Simulation summary

compound; space group; case; functional; remark; result
cubic magnesium oxide (MgO); Fm-3m; defect pair of Mg-site Ga and Mg-site Ga, charge -1, spin 1/2, about C2h symmetry, nucleus: O with 4 Mg at 1.90 to 2.12 Å and 1 Ga at 2.13 Å, 2.13 Å from the atom with the most spin, mean of 2 alike; r2SCAN on HSE06 geometries; "this charge is never the stable one; in a test radical the isotropic part was over 25% off the all-electron value"; "isotropic ¹⁷O hyperfine coupling a 3.32 MHz; axial ¹⁷O hyperfine coupling b (A∥ = a + 2b) -9.40 MHz"
monoclinic zirconia; P2₁/c; Zr-site W, charge +1, spin 1/2, about C1 symmetry, nucleus: O with 1 W at 1.91 Å and 2 Zr at 2.18 to 2.21 Å, 1.91 Å from the atom with the most spin; DFT-HSE06; -; "isotropic ¹⁷O hyperfine coupling a 3.35 MHz; axial ¹⁷O hyperfine coupling b (A∥ = a + 2b) -6.40 MHz; quadrupole coupling eQVzz/h of ¹⁷O 2.75 MHz; field-gradient asymmetry η 0.80; net spin on the atom (in its Voronoi cell) 0.032 electrons; net p spin on the atom (in its PAW sphere) 0.004 electrons"
monoclinic gallium oxide; -; defect pair of Ga-site Hf and Ga-site Li, charge 0, spin 1/2, on the Ga site with 6 O at a mean 2.00 Å and the Ga site with 6 O at a mean 2.00 Å, about C1 symmetry, nucleus: O with 2 Ga at 1.90 to 2.06 Å and 1 Li at 2.13 Å, with the most spin; DD-PBE0 on HSE06 geometries; -; "isotropic ¹⁷O hyperfine coupling a -52.0 MHz; axial ¹⁷O hyperfine coupling b (A∥ = a + 2b) -133 MHz; quadrupole coupling eQVzz/h of ¹⁷O -14.6 MHz; net spin on the atom (in its Voronoi cell) 0.904 electrons"
alpha-alumina; -; Al-site Ag, charge -1, spin 1/2, about C1 symmetry, nucleus: O with 3 Al at 1.83 to 1.97 Å and 1 Ag at 2.17 Å, 2.17 Å from the atom with the most spin; r2SCAN on HSE06 geometries; in a test radical the isotropic part was over 25% off the all-electron value; "isotropic ¹⁷O hyperfine coupling a -63.9 MHz; axial ¹⁷O hyperfine coupling b (A∥ = a + 2b) -24.7 MHz"
hexagonal germanium dioxide; -; defect pair of Ge-site Hf and O-site N, charge +1, spin 1, about C1 symmetry, nucleus: O with 2 Ge at 1.74 Å, 3.04 Å from the atom with the most spin; DFT-HSE06; -; "isotropic ¹⁷O hyperfine coupling a -3.95 MHz; axial ¹⁷O hyperfine coupling b (A∥ = a + 2b) -1.13 MHz; quadrupole coupling eQVzz/h of ¹⁷O -7.41 MHz; field-gradient asymmetry η 0.68; net spin on the atom (in its Voronoi cell) 0.012 electrons; net s spin on the atom (in its PAW sphere) 0.001 electrons"
monoclinic hafnium oxide; -; defect pair of Hf-site In and Hf-site Nb, charge +1, spin 1/2, about C1 symmetry, nucleus: O with 3 Hf at 2.04 to 2.19 Å, 2.71 Å from the atom with the most spin; DD-PBE0 on HSE06 geometries; -; "isotropic ¹⁷O hyperfine coupling a -10.2 MHz; axial ¹⁷O hyperfine coupling b (A∥ = a + 2b) -10.5 MHz; net spin on the atom (in its Voronoi cell) 0.060 electrons"
HfZrO4; Pc; Mg on Hf's site next to interstitial H, polar orthorhombic phase, Hf and Zr in alternate (001) planes, charge 0, spin 1/2, about C1 symmetry, nucleus: O with 2 Hf at 2.02 to 2.22 Å and 1 Zr at 2.17 Å, 2.59 Å from the atom with the most spin; DFT-HSE06; this charge is never the stable one; "isotropic ¹⁷O hyperfine coupling a -14.2 MHz; axial ¹⁷O hyperfine coupling b (A∥ = a + 2b) -12.5 MHz; quadrupole coupling eQVzz/h of ¹⁷O 1.87 MHz; field-gradient asymmetry η 0.71; net spin on the atom (in its Voronoi cell) 0.071 electrons; net s spin on the atom (in its PAW sphere) 0.002 electrons"
hexagonal La2O3; P-3m1; Ni on La's site, charge -1, spin 1, about C3v symmetry, nucleus: O with 1 Ni at 2.03 Å and 3 La at 2.41 to 2.48 Å, 2.03 Å from the atom with the most spin, mean of 3 alike; r2SCAN on HSE06 geometries; in a test radical the isotropic part was over 25% off the all-electron value; "isotropic ¹⁷O hyperfine coupling a -10.5 MHz; axial ¹⁷O hyperfine coupling b (A∥ = a + 2b) -2.72 MHz"
HfSiO4; I41/amd; La on Hf's site next to a vacancy of O, charge -2, spin 1/2, about Cs symmetry, nucleus: O with 1 Si at 1.60 Å, 1 Hf at 2.06 Å and 1 La at 2.62 Å, 4.63 Å from the atom with the most spin; r2SCAN on HSE06 geometries; in a test radical the isotropic part was over 25% off the all-electron value; "isotropic ¹⁷O hyperfine coupling a -6.59 MHz; axial ¹⁷O hyperfine coupling b (A∥ = a + 2b) -0.73 MHz"
C-type yttrium oxide; -; defect pair of O-site F and Y-site Zr, charge +1, spin 1/2, on the Y site with 6 O at a mean 2.28 Å, about C1 symmetry, nucleus: O with 1 Zr at 2.06 Å and 3 Y at 2.27 to 2.33 Å, 2.06 Å from the atom with the most spin; DFT-HSE06; -; "isotropic ¹⁷O hyperfine coupling a -11.1 MHz; axial ¹⁷O hyperfine coupling b (A∥ = a + 2b) -5.91 MHz; quadrupole coupling eQVzz/h of ¹⁷O 1.14 MHz; field-gradient asymmetry η 0.81; net spin on the atom (in its Voronoi cell) 0.072 electrons; net s spin on the atom (in its PAW sphere) 0.001 electrons"
quartz (silica); P3₂21; defect pair of O-site C and a K interstitial defect, charge 0, spin 1/2, about C1 symmetry, nucleus: O with 2 Si at 1.61 to 1.62 Å, 2.78 Å from the atom with the most spin; DFT-HSE06; -; "isotropic ¹⁷O hyperfine coupling a -3.90 MHz; axial ¹⁷O hyperfine coupling b (A∥ = a + 2b) -5.17 MHz; quadrupole coupling eQVzz/h of ¹⁷O -5.19 MHz; field-gradient asymmetry η 0.27; net spin on the atom (in its Voronoi cell) 0.029 electrons; net s spin on the atom (in its PAW sphere) 0.001 electrons"
wurtzite ZnO; P63mc; Cu on Zn's site next to Ga on Zn's site, charge +1, spin 1/2, about C1 symmetry, nucleus: O with 1 Ga at 1.84 Å, 2 Zn at 2.01 Å and 1 Cu at 2.20 Å, 2.2 Å from the atom with the most spin; r2SCAN on HSE06 geometries; in a test radical the isotropic part was over 25% off the all-electron value; "isotropic ¹⁷O hyperfine coupling a 3.46 MHz; axial ¹⁷O hyperfine coupling b (A∥ = a + 2b) 0.65 MHz"